DFT results

amorphous In-Ga-Zn oxide (In:Ga:Zn = 4:2:3), O atom (neighbours Zn at 1.94 Å (which has 4 O), In at 2.09 Å (6 O), In at 2.15 Å (6 O), Zn at 2.17 Å (5 O)), defect-free, quenched sample 2, 1 eV broadening, energy scale calibrated to ZnO's measured peak
functional: r²SCAN with a full core hole
remark: not checked against measurements; a learned potential made the glass
peak absorption cross section at the oxygen K edge (1st peak out of 3): 0.89 Mb
O K-edge XANES peak height (absolute cross section, 2nd of 3 peaks): 0.85 Mb
O K-edge XANES peak cross-section (peak 3 of 3): 0.71 Mb

HF adsorbed on α-cristobalite SiO2(101) with 2.4 –OSi(CH3)3 and 2.4 –OH per nm², associative (non-dissociative) adsorption at 0.61 nm⁻²
functional: rev-vdW-DF2//r²SCAN+rVV10
remark: not checked against measurements; one of several forms of this termination
E_ads (negative for stable adsorption): -0.63 eV

the gas-phase protolysis InF3 + N2H4 → In(NH2NH)F2 + HF
functional: ωB97M-V//ωB97X-D3(BJ)
ΔH of reaction at 298 K: 30.4 kJ mol⁻¹
ΔG_rxn (100 °C, 1 bar): 30.2 kJ mol⁻¹
ΔG_rxn (200 °C, 1 bar): 30.2 kJ mol⁻¹
ΔG_rxn (300 °C, 1 bar): 30.1 kJ mol⁻¹
ΔG_rxn (400 °C, 1 bar): 29.8 kJ mol⁻¹

free-standing (011) slab of monoclinic (P21/c) Hf0.5Zr0.5O2 with 7 cation layers, Hf/Zr/Hf/Zr plane sequence, bare faces
functional: r²SCAN+rVV10
remark: not checked against measurements
average M–O_2c bond length at the higher-vacuum-level surface: 2.00 angstrom
average Bader charge of 2-fold cation-coordinated oxygen at the higher-vacuum-level surface: -1.25 e
average M–O_3c bond length at the higher-vacuum-level surface: 2.19 angstrom
average Bader charge of 3-fold cation-coordinated oxygen at the higher-vacuum-level surface: -1.33 e

H-capped (001) face of germanium with 2×1 periodicity, band of the wag of GeH2 bonded to two Ge (mixed with the twist of GeH2 bonded to two Ge; 2 modes per cell) at the reacting site before the step H* + H* → H2(g) (with both atoms from the first of two neighbouring top atoms that aren't dimerised (GeH-H and GeH-H); each site atom also has an outer H), in-plane cell area of 2.6 nm²
functional: r²SCAN+rVV10
fraction of the band's vibrational character from the assigned motion: 76 %

AlN (P63mc), O on N's site at the I2 stacking fault on (0001), charge +1
functional: PBEsol on r²SCAN geometries
remark: not checked against measurements
dopant segregation energy at the site closest to the fault plane, taken from the side of the polar fault with the lower dopant energy, negative values meaning segregation is favored: 0.227 eV
minimum segregation energy over sites near the planar fault, for the side of the polar fault on which the defect has the lower energy, negative if bound to the fault: 0.028 eV

amorphous Al2O3 surface with an OH density of 7.2 nm⁻², reaction C3H9Si* + H2O → C3H10OSi + H* at a full inhibitor layer of (dimethylamino)trimethylsilane (bound by SiMe3(NMe2) + H* → SiC3H9* + C2H7N; 2.7 per nm²), at a gas pressure of 10 Pa, in a 1.11 nm² simulation cell
functional: transition-state theory on optB88-vdW//r²SCAN+rVV10
remark: r2SCAN+rVV10 missed its lab check on layers' densities and losses; a higher saddle may lie on the way; a lower path may exist; one patch of a glass that a learned potential made; the slab has a lower form; with estimated vibrations
log10(net TOF / s⁻¹) at 150 °C, without competing reactions: -10.7
log10(net TOF / s⁻¹) at 250 °C, without competing reactions: -8.6
log10(net TOF / s⁻¹) at 350 °C, without competing reactions: -7.1
log10(net TOF / s⁻¹) at 450 °C, without competing reactions: -6.0

a-InGaZnO (In:Ga:Zn = 1:1:2), Zn atom (bonded to 3 O; to 4 O without the defect; 3.16 Å from the defect) at interstitial H (charge +1; as a hydroxyl; nearest metals Zn at 2.3 Å, In at 2.5 Å, Zn at 2.6 Å, In at 2.7 Å and Zn at 3.2 Å)
functional: DFT-r2SCAN
remark: such values missed their lab check; a learned potential made the glass
⁶⁷Zn quadrupolar coupling constant C_Q: 55.0 MHz
asymmetry parameter η of the electric field gradient tensor: 0.50